First-principles data

In2Te [I4/mmm]; r2SCAN+rVV10; flat-surface solar absorptance 40 %; plasmonic FOM (−Re ε/Im ε) at 633 nm 0.00; reflectivity at 633 nm 61 %; daylight transmittance at a film thickness of 10 nm 11 %; polarization contrast in reflectance at 633 nm 1 points
Al3 Mg1 Sr2 [R-3m]; r2SCAN; flat-surface solar absorptance 35 %; plasmonic FOM (−Re ε/Im ε) at 555 nm 0.54; reflectivity at 555 nm 60 %; daylight transmittance at a film thickness of 10 nm 31 %; polarization contrast in reflectance at 555 nm 4 points; intermediate-to-maximum principal plasma frequency ratio 1
CuSb2Te2I [P-3m1]; r2SCAN; flat-surface solar absorptance 50 %; plasmonic FOM (−Re ε/Im ε) at 633 nm 0.00; reflectivity at 633 nm 48 %; daylight transmittance at a film thickness of 10 nm 16 %; polarization contrast in reflectance at 633 nm 7 points; ⟨ε2^inter⟩ (λ = 800–2500 nm) 17.2
SrCdBi2 [I4/mmm]; r2SCAN; flat-surface solar absorptance 49 %; plasmonic FOM (−Re ε/Im ε) at 532 nm 0.00; reflectivity at 532 nm 47 %; daylight transmittance at a film thickness of 10 nm 25 %; polarization contrast in reflectance at 532 nm 6 points
Al1 Au1 Ca1 [Pnma]; r2SCAN; flat-surface solar absorptance 37 %; plasmonic FOM (−Re ε/Im ε) at 300 nm 0.30; reflectivity at 300 nm 38 %; daylight transmittance at a film thickness of 10 nm 31 %; polarization contrast in reflectance at 300 nm 10 points
As1 Ca1 Ge1 [Cmcm]; r2SCAN; flat-surface solar absorptance 55 %; plasmonic FOM (−Re ε/Im ε) at 555 nm 0.00; reflectivity at 555 nm 28 %; daylight transmittance at a film thickness of 10 nm 50 %; polarization contrast in reflectance at 555 nm 31 points
Al1 Ga2 Li2 [R-3m]; r2SCAN; flat-surface solar absorptance 28 %; plasmonic FOM (−Re ε/Im ε) at 350 nm 1.21; reflectivity at 350 nm 73 %; daylight transmittance at a film thickness of 10 nm 12 %; polarization contrast in reflectance at 350 nm 0 points; intermediate-to-maximum principal plasma frequency ratio 0.99
Hg2 Mg1 [I4/mmm]; r2SCAN; flat-surface solar absorptance 22 %; plasmonic FOM (−Re ε/Im ε) at 633 nm 1.02; reflectivity at 633 nm 77 %; daylight transmittance at a film thickness of 10 nm 15 %; polarization contrast in reflectance at 633 nm 11 points; intermediate-to-maximum principal plasma frequency ratio 1